DFT results

SiF4 [C2/c] was studied in rVV10 (remark: doubtful), where its harmonic mean of the directional hole effective masses equals 7.028 m_0.